HLE17 predicts that a 2D sheet of monoclinic AlCl₆Co (C2) (1-layer) has an electron affinity (EA) of 7.35 eV. LDA gives a 2D sheet of monoclinic O₄PtSn (C2/m) (1-layer) an electron affinity (EA) of 5.70 eV. EV93 predicts that the (100) surface plane of monoclinic Ge₂Sn (C2/m) (hydrogen-terminated film, 18.9 Å thick) has an electron affinity (EA) of 3.79 eV. GGA-PBEsol gives the (010) surface plane of rhombohedral ClHNiO (R3m) (slab thickness = 4.9 Å) an electron affinity (EA) of 5.82 eV. HSE predicts that the (001) surface of AgNO3 (P21212) (10.2 Å film) has an electron affinity (EA) of 3.60 eV. r2SCAN+D3(BJ) gives the (100) surface plane of tetragonal AgCd₂GaO₄ (I4̄2m) (slab thickness = 10.2 Å) an electron affinity (EA) of 6.09 eV. HSE gives the (100) surface plane of tetragonal AuBr₆Cs₂Mn (I4/mmm) (slab thickness = 15.4 Å) an electron affinity (EA) of 5.47 eV. LDA predicts that the (110) surface plane of tetragonal ordered Ge₀.₂₅Si₀.₇₅ (I4̄2d) (hydrogen-terminated film, 11.6 Å thick) has an electron affinity (EA) of 3.80 eV. SOGGA gives a (112̄0) surface slab of As₂BeK₂Rb₂ (around 8 Å in thickness, indices relative to the ordered structure's axes, outermost Be exchanged for Zn) an electron affinity (EA) of 2.49 eV. HSE gives the (001) surface plane of orthorhombic Ca₂Na₃O₆Ta (Fddd) (slab thickness = 14.6 Å) an electron affinity (EA) of 0.82 eV. HSE predicts that a 2D sheet of InSiTe₃ has an electron affinity (EA) of 4.18 eV. r²SCAN gives the (0001) surface plane of rhombohedral F₆MgMn₂ (R3̄) (slab thickness = 10.1 Å) an electron affinity (EA) of 3.09 eV.